Computed values

Q: What does LAK + Landauer transport give for interstitial C at the (10 -9 -1 7)/(5 -11 6 7) asymmetric grain boundary (22°) of hcp Ru (MLIP stability rank 53/101 (rank 1 most stable), solute coverage 0.84 atoms/nm²) (remark: the same calculation in r2SCAN missed its lab check on pure metals' clean boundaries)?
A: The specific resistance added to the clean boundary's is 0.040 fΩ m², the specific resistance is 0.704 fΩ m², the mean electron reflection probability (incident from the (10 -9 -1 7) grain) is 52.3 %, the mean electron reflection probability (incident from the (5 -11 6 7) grain) is 53.4 % and the Landauer conductance per area is 0.7506 ×10¹⁵ S/m².

Task: estimate the a collision-limit estimate on PBE0-D3(BJ) result for the gas-phase reaction AlMe2Cl(py) → AlMe2Cl + pyridine (py: pyridine) (remark: not checked against measurements).
Answer: log10 of an upper bound on the high-pressure rate constant in s⁻¹ (200 °C) 4.7, log10 of an upper bound on the high-pressure rate constant in s⁻¹ (300 °C) 7.1 and log10 of an upper bound on the high-pressure rate constant in s⁻¹ (400 °C) 8.8

Q: What does HSE06 ΔSCF on r²SCAN geometries give for an In atom (neighbours O at 2.05, 2.05, 2.08 and 2.08 Å; nearest metal In at 3.38 Å; 2.23 Å from the defect) at an O vacancy (charge +2; the missing O was bonded to 3 In and 1 Ga; nearest metals In at 2.2 Å, Ga at 2.3 Å, In at 2.3 Å, In at 2.8 Å and Ga at 3.1 Å) in a-In-Ga-O (cation ratio In:Ga = 3:1) (remark: not checked against measurements; a learned potential made the glass; without the cell's charged background, about 0.2 eV higher per unit of positive charge)?
A: The core-level In 3d binding-energy shift (relative to its element's mean in the defect-free film) is 0.50 eV.

Task: estimate the scalar-relativistic r²SCAN result for an isolated Y⁰–Sb⁰ atom pair (lowest-energy spin-unrestricted solution found).
Answer: net number of unpaired spins (0.8 Å apart) 2, net number of unpaired spins (0.9 Å apart) 2, net number of unpaired spins (1 Å apart) 2, net number of unpaired spins (1.1 Å apart) 2, net number of unpaired spins (1.2 Å apart) 2 and net number of unpaired spins (1.3 Å apart) 2